Computed values

r2SCAN ΔSCF run on diamond-cubic Ge [Fd-3m], P on Ge's site next to S on Ge's site, at the measured lattice, charge +1, atom: Ge with 1 S at 2.37 Å and 3 Ge at 2.42 to 2.47 Å, 2.4 Å from the defect (remark: such values missed their lab check; one k-point can split like atoms by about 0.3 eV) finished: core-level Ge 2p binding-energy shift (relative to the perfect crystal) = 0.76 eV, initial-state part of the Ge 2p shift (relative to the perfect crystal) = 0.71 eV, final-state (screening) part of the Ge 2p shift (relative to the perfect crystal) = 0.05 eV